DFT results

cobalt indium sulfide (Co4InS8) (F-43m), (001) face, 4.8 Å thick film by DFT (PBEsol) → γ_surf 0.37 J m⁻²
indium gallium telluride (InGaTe) (P3m1), (11-20) face, 10.4 Å thick film by DFT (r2SCAN) → γ_surf 0.30 J m⁻²
intermetallic Ni3CuSn3 (Cm), (010) face, 6.1 Å thick film by DFT (r2SCAN) → γ_surf 1.08 J m⁻²
intermetallic W6Ni7 (R-3m), (10-11) face, 4.0 Å thick film by hybrid DFT (HSE06) (remark: doubtful: it includes the strain energy of another functional's geometry) → γ_surf 3.08 J m⁻²
calcium tungsten oxide (Ca2WO5) (C2), (001) face, 5.4 Å thick film by BEEF-vdW (remark: doubtful: it includes the strain energy of another functional's geometry) → γ_surf 0.70 J m⁻²
intermetallic PtPd8Sn2 (Immm), (001) face, 11.8 Å thick film by r²SCAN-L (remark: doubtful: it includes the strain energy of another functional's geometry) → γ_surf 1.29 J m⁻²
intermetallic RuRh2Pt6 (C2/m), (010) face, 3.9 Å thick film by r²SCAN+SOC (remark: doubtful: it includes the strain energy of another functional's geometry) → γ_surf 2.30 J m⁻²
intermetallic PtNiCu6 (C2/m), (010) face, 7.3 Å thick film by DFT (r2SCAN) → γ_surf 1.88 J m⁻²
calcium iron iridium phosphide (CaFeIrP2) (I-4m2), (100) face, 3.9 Å thick film by PET-OMat-S (machine-learned potential) (remark: doubtful: the cells may differ in a second way, such as a distortion that only some of them made, so their differences needn't come from the stated change) → γ_surf 1.27 J m⁻²
PtCu6 (R-3m), (10-11) surface, 6.9 Å film by DFT (PBEsol) → γ_surf 1.83 J m⁻²
barium thorium silver selenide (Ba2ThAg2Se5) (C2/m), (100) face, 12.7 Å thick film by hybrid DFT (HSE06) → γ_surf 0.43 J m⁻²
Heusler ZrNi2Sn, (110) face, 8.8 Å thick film by BEEF-vdW → γ_surf 1.52 J m⁻²